[HSE06 on r²SCAN geometries] amorphous InGaZnO4 of low density (5.24 g/cm³), O atom (bonded to 3 In; 3.85 Å from the defect) at interstitial H (charge +1; as a hydroxyl; nearest metals In at 2.8 Å, Zn at 2.9 Å, In at 3.0 Å, Zn at 3.0 Å and In at 3.1 Å) (remark: such values missed their lab check; a learned potential made the glass; includes a lasting rearrangement of the glass): ¹⁷O quadrupole coupling C_Q (eQV_zz/h) = 6.55 MHz
[r2SCAN meta-GGA] amorphous In-Ga-Zn oxide (In:Ga:Zn = 2:1:2), Zn atom (bonded to 3 O; to 4 O without the defect; 2.66 Å from the defect) at an O vacancy (charge +2; the missing O was bonded to 1 In and 3 Zn; nearest metals Zn at 1.8 Å, Zn at 2.7 Å, In at 3.1 Å, Zn at 3.5 Å and Ga at 3.6 Å) (remark: not checked against measurements; a learned potential made the glass; includes a lasting rearrangement of the glass; without the cell's charged background, about 0.2 eV higher per unit of positive charge; with the core hole its sign may differ): initial-state zinc 1s core-electron binding energy minus its mean value in the film without defects = 0.50 eV, initial-state Zn 1s core-level binding energy shift relative to the same atom in the defect-free structure = 0.44 eV